Computed values

CaGe$_4$O$_9$ (space group C2) by a search for surface states (r²SCAN) (remark: may differ on a face or cut of like energy) → calculated band gap narrowing due to unoccupied surface states 0.00 eV, calculated band gap narrowing due to occupied surface states 1.10 eV, calculated energy range of the band gap covered by surface states 1.10 eV
AlTaO$_4$ (space group C2/m) by a search for surface states (r²SCAN) (remark: may differ on a face or cut of like energy) → calculated band gap narrowing due to unoccupied surface states 0.00 eV, calculated band gap narrowing due to occupied surface states 0.39 eV, calculated energy range of the band gap covered by surface states 0.39 eV
Ag$_2$Al$_2$Te$_3$Se (space group C2) by a search for surface states (r²SCAN+rVV10) (remark: may differ on a face or cut of like energy) → calculated band gap narrowing due to unoccupied surface states 0.00 eV, calculated band gap narrowing due to occupied surface states 0.00 eV, calculated energy range of the band gap covered by surface states 0.00 eV
Ba$_2$Bi$_2$O$_5$ (space group P2$_1$/c) by a search for surface states (r²SCAN) → calculated band gap narrowing due to unoccupied surface states 0.00 eV, calculated band gap narrowing due to occupied surface states 0.00 eV, calculated energy range of the band gap covered by surface states 0.00 eV
BeAl$_2$SiN$_4$ (space group I$\bar{4}$2m) by a search for surface states (r²SCAN) (remark: may differ on a face or cut of like energy) → calculated band gap narrowing due to unoccupied surface states 0.24 eV, calculated band gap narrowing due to occupied surface states 0.66 eV, calculated energy range of the band gap covered by surface states 0.89 eV
AlSbTe (space group Pnma) by a search for surface states (r²SCAN+rVV10) (remark: may differ on a face or cut of like energy) → calculated band gap narrowing due to unoccupied surface states 0.42 eV, calculated band gap narrowing due to occupied surface states 0.23 eV, calculated energy range of the band gap covered by surface states 0.65 eV
SrAl2O4 (space group P21) by a search for surface states (r²SCAN) (remark: may differ on a face or cut of like energy) → calculated band gap narrowing due to unoccupied surface states 0.11 eV, calculated band gap narrowing due to occupied surface states 1.08 eV, calculated energy range of the band gap covered by surface states 1.19 eV
In3GaO6 (space group R-3) by a search for surface states (r²SCAN) (remark: may differ on a face or cut of like energy) → calculated band gap narrowing due to unoccupied surface states 0.19 eV, calculated band gap narrowing due to occupied surface states 0.87 eV, calculated energy range of the band gap covered by surface states 1.06 eV